TiMnO4 [P21/c] by r2SCAN+rVV10 => largest local magnetic moment (spin contribution) 2.553 μB
NiAg2Cu4 [Cm] by MS-PBEl => DOS within ~0.4 eV of EF 0.458 states/eV per atom
Y2Pt4InAl [P-3m1], (10-10) surface, 11.5 Å film by r2SCAN+SOC (remark: doubtful: it includes the strain energy of another functional's geometry) => surface energy per unit area 1.76 J/m2
yttrium indium selenide (YInSe2) [R3m, no. 160], (11-20) surface plane, 8.1 Å thick layer by HSE06 hybrid DFT => mean nearest-neighbor separation 2.784 Å, z_max − z_min of the slab's atomic positions 6.696 Å, minimum interatomic distance 2.680 Å
scandium hafnium nitride (ScHfN2) [P4/mmm, no. 123], Ti substitutional on Hf, 1 out of 8 by MACE-MPA-0 (machine-learned potential) => substitutional energy 0.38 eV
Zr-Nb-Bi compound Zr3NbBi, slab model of the (001) surface, ≈11-Å-thick layer with the outermost Bi substituted by As, indices in the ordered crystal's lattice basis by rMS-RPBEl => DOS within ~0.2 eV of EF 1.191 states/eV per atom
barium manganese germanide (BaMn2Ge2) [I4/mmm, no. 139] by SevenNet-0 (machine-learned potential) (remark: doubtful: it relaxed to a cell whose proportions differ from the given one's by over 8%) => atomic volume 22.1 Å³ per atom
magnesium vanadium oxide (MgVO3) [Cmcm, no. 63] by r2SCAN+rVV10 => E_form -2.83 eV atom⁻¹
Ca-Ir-Sn compound Ca2IrSn8 [P4/mmm, no. 123] by HSE06 hybrid DFT => DOS within ~0.4 eV of EF 0.314 states/eV per atom
cadmium zinc oxide (CdZn4O5) [I4/mmm, no. 139] by PET-OMAD-S (machine-learned potential) => atomic volume 10.5 Å³ per atom
zirconium carbide (Zr3C2) [R-3m, no. 166], neutral Zr-site vacancy (6-fold site), supercell size: 35 atoms by HISS => DOS within ~0.4 eV of EF 0.433 states/eV per atom
Ir-Zn compound Ir3Zn [P-6m2, no. 187] by DFT (PBEsol) => a 2.724 Å, unit-cell edge length c 8.667 Å, mass density 19.14 g/cc, mean nearest-neighbor separation 2.665 Å, minimum interatomic distance 2.652 Å
cadmium tin selenide (CdSn3Se4) [P4/mmm, no. 123], (110) surface plane, 11.8 Å thick layer by HSE06 hybrid DFT => ionization potential 4.43 eV
strontium lanthanum aluminum oxide (SrLa2AlO) [P4/mmm, no. 123] by MVS => DOS within ~0.4 eV of EF 0.449 states/eV per atom
Sr6GeN2 [C2/m], (110) surface, 9.5 Å film by HSE12s => calculated Eg 0.00 eV
W2MoGe3Si3 [Cm, no. 8] by r2SCAN meta-GGA => a 8.634 Å, b-axis lattice constant 3.266 Å, unit-cell edge length c 9.809 Å
CrPd3Cu3, (0001) film, about 11 Å thick (on the ordered crystal's own axes), with V for the outermost Cr by HSE06 hybrid DFT => net magnetization 0.51 Bohr magnetons per atom
Mo4BSi(101) surface [P4/mcc, no. 124], 5.5 Å thick layer by HSE06 hybrid DFT => DOS within ~0.2 eV of EF 0.412 states/eV per atom
Ba4SrB3N6 [Im-3m, no. 229], neutral O interstitial, supercell size: 28 atoms by DFT (PBEsol) => DOS within ~0.4 eV of EF 0.000 states/eV per atom
Sr-Cu-Ga compound Sr3Cu2Ga7 [C2/m, no. 12], (100) surface plane, 4.6 Å thick layer by DFT (PBEsol) (remark: doubtful) => DOS within ~0.2 eV of EF 0.583 states/eV per atom
Ga2Te5 [I4/m], Mn substituting for Te (4-fold site), 1 in 20 by MACE-MPA-0 (machine-learned potential) => substitutional energy 0.05 eV
iron cobalt nickel sulfide (FeCoNi4S8) [I-4m2, no. 119], neutral S-site vacancy (next to 1 Fe and 3 Ni), supercell size: 28 atoms by MS-B86bl (remark: doubtful) => DOS within ~0.4 eV of EF 0.463 states/eV per atom, DOS spin polarization near EF -41.25 %, M_tot per cell 5.029 μB, largest local magnetic moment (spin contribution) 2.974 μB
BiIO4 [Pca21] by rVV10 => E_form -0.99 eV atom⁻¹
orthorhombic yttrium nickelate(100) surface, 5.5 Å thick layer by DFT-LDA => ionization potential 5.91 eV